Calculated properties

Q: What does PET-MAD-S 1.6 (machine-learned potential) give for Cu3Ir (space group Pmm2, #25) (remark: without LO-TO splitting)?
A: The highest zone-center phonon frequency is 256 cm⁻¹.